Within phonons at Γ and the response to a field (r2SCAN), MgZn2S3 (Cmc21) is found to have a static permittivity, as AMSET was given it of 7.7 and a polar phonon's effective energy of 45 meV.
Ba4In2Te2Se5 (Imm2) (temperature: 600, bands: hse06, carriers: electrons, doping: 19) was studied in phonons at Γ and the response to a field (r2SCAN), where its static permittivity, as AMSET was given it equals 9.2 and its polar phonon's effective energy equals 18 meV.
Ba3SrMo4O16 (P1) was studied in phonons at Γ and the response to a field (r2SCAN+U), where its static permittivity, as AMSET was given it equals 9.5 and its polar phonon's effective energy equals 37 meV.
Within phonons at Γ and the response to a field (r2SCAN), Cu2HgSiTe3S (Cm) is found to have a static permittivity, as AMSET was given it of 17.1 and a polar phonon's effective energy of 12 meV.
Within phonons at Γ and the response to a field (r2SCAN), O3-NaScO2 (R-3m) (temperature: 300, bands: hse06, carriers: electrons, doping: 19) is found to have a static permittivity, as AMSET was given it of 14.5 and a polar phonon's effective energy of 75 meV.
Within phonons at Γ and the response to a field (r2SCAN), ZnTeO4 (P2/c) is found to have a static permittivity, as AMSET was given it of 13.3 and a polar phonon's effective energy of 55 meV.
NaInSn2 (P212121) was studied in phonons at Γ and the response to a field (r2SCAN+rVV10), where its static permittivity, as AMSET was given it equals 26.4 and its polar phonon's effective energy equals 11 meV.
Within phonons at Γ and the response to a field (r2SCAN+rVV10), Cd2Sn2AsP3 (C2) is found to have a static permittivity, as AMSET was given it of 14.1 and a polar phonon's effective energy of 35 meV.
La3BiS6 (R-3) was studied in phonons at Γ and the response to a field (r2SCAN), where its static permittivity, as AMSET was given it equals 18.1 and its polar phonon's effective energy equals 34 meV.
Within phonons at Γ and the response to a field (r2SCAN+rVV10), Ga4GeSb2Te (I-42m) is found to have a static permittivity, as AMSET was given it of 16.5 and a polar phonon's effective energy of 24 meV.
PbSiO3 (R-3) was studied in phonons at Γ and the response to a field (r2SCAN+rVV10), where its static permittivity, as AMSET was given it equals 8.7 and its polar phonon's effective energy equals 68 meV.
Cu2AlBSe4 (I-4) was studied in phonons at Γ and the response to a field (r2SCAN), where its static permittivity, as AMSET was given it equals 9.5 and its polar phonon's effective energy equals 41 meV.
Within phonons at Γ and the response to a field (r2SCAN+rVV10), ZnAlAsS (R3m) is found to have a static permittivity, as AMSET was given it of 9.7 and a polar phonon's effective energy of 40 meV.
Within phonons at Γ and the response to a field (r2SCAN), GeSe2 (Fdd2) is found to have a static permittivity, as AMSET was given it of 7.7 and a polar phonon's effective energy of 22 meV.
Within phonons at Γ and the response to a field (r2SCAN+rVV10), Ag2CdSiTe4 (I-4) is found to have a static permittivity, as AMSET was given it of 11.2 and a polar phonon's effective energy of 18 meV.
Within phonons at Γ and the response to a field (r2SCAN+rVV10), Tl2SiSe3 (P-1) is found to have a static permittivity, as AMSET was given it of 19.5 and a polar phonon's effective energy of 12 meV.
AgMg2AlTe4 (I-42m) (temperature: 300, carriers: holes, doping: 19) was studied in phonons at Γ and the response to a field (r2SCAN+rVV10), where its static permittivity, as AMSET was given it equals 8.1 and its polar phonon's effective energy equals 32 meV.
ilmenite CdSnO3 (R-3) was studied in phonons at Γ and the response to a field (r2SCAN), where its static permittivity, as AMSET was given it equals 11.6 and its polar phonon's effective energy equals 60 meV.
Within phonons at Γ and the response to a field (r2SCAN), ordered Ge0.5Si0.5O2 (P3121) (temperature: 600, bands: hse06, carriers: electrons, doping: 19) is found to have a static permittivity, as AMSET was given it of 5.2 and a polar phonon's effective energy of 75 meV.
SiTeS (Pbcm) (temperature: 600, bands: hse06, carriers: electrons, doping: 19) was studied in phonons at Γ and the response to a field (r2SCAN), where its static permittivity, as AMSET was given it equals 6.1 and its polar phonon's effective energy equals 51 meV.
Within phonons at Γ and the response to a field (r2SCAN), Ag2ZnSiTe3S (Cm) is found to have a static permittivity, as AMSET was given it of 11.4 and a polar phonon's effective energy of 23 meV.
chalcopyrite CuGaTe2 (I-42d) was studied in phonons at Γ and the response to a field (r2SCAN+rVV10), where its static permittivity, as AMSET was given it equals 13.4 and its polar phonon's effective energy equals 25 meV.
ordered chalcopyrite ZnSnP2 was studied in phonons at Γ and the response to a field (r2SCAN+rVV10), where its static permittivity, as AMSET was given it equals 12.7 and its polar phonon's effective energy equals 42 meV.
stannite-type CuZn2InS4 was studied in phonons at Γ and the response to a field (r2SCAN+rVV10), where its static permittivity, as AMSET was given it equals 9.4 and its polar phonon's effective energy equals 38 meV.
As2Se2S (C2/m) was studied in phonons at Γ and the response to a field (r2SCAN+rVV10), where its static permittivity, as AMSET was given it equals 74.0 and its polar phonon's effective energy equals 21 meV.
Ga2SiS (I-42d) (temperature: 900, bands: hse06, carriers: holes, doping: 19) was studied in phonons at Γ and the response to a field (r2SCAN), where its static permittivity, as AMSET was given it equals 13.9 and its polar phonon's effective energy equals 36 meV.
half-Heusler ThPtSn was studied in phonons at Γ and the response to a field (r2SCAN), where its static permittivity, as AMSET was given it equals 24.4 and its polar phonon's effective energy equals 15 meV.
Within phonons at Γ and the response to a field (r2SCAN+rVV10), MgHg2Se2S (Cmc21) is found to have a static permittivity, as AMSET was given it of 14.1 and a polar phonon's effective energy of 19 meV.
Cu2BeSnTe4 (I-4) was studied in phonons at Γ and the response to a field (r2SCAN+rVV10), where its static permittivity, as AMSET was given it equals 14.7 and its polar phonon's effective energy equals 23 meV.
Within phonons at Γ and the response to a field (r2SCAN), BaAg2GeS4 (P3121) is found to have a static permittivity, as AMSET was given it of 11.3 and a polar phonon's effective energy of 21 meV.
Within phonons at Γ and the response to a field (r2SCAN), MgCd2O3 (Cmc21) is found to have a static permittivity, as AMSET was given it of 8.7 and a polar phonon's effective energy of 58 meV.
Within phonons at Γ and the response to a field (r2SCAN+rVV10), hexagonal GaTe (P63/mmc) is found to have a static permittivity, as AMSET was given it of 10.1 and a polar phonon's effective energy of 25 meV.